CaPtZnAl₂ (I4mm, tetragonal) / mBEEF / calculated band gap: 0.00 eV
Nb2TiSnS4Se4 (C2/m) / rVV10 / calculated band gap: 0.00 eV